{"compound": "zinc-blende SiGe", "space_group": "F-43m", "system": "(110) surface, 5.9 Å film, hydrogen-capped", "method": "optB88-vdW", "ionization potential [eV]": 4.8}
{"compound": "AlBN₂", "system": "2D sheet", "method": "DFT-PBEsol", "ionization potential [eV]": 5.3}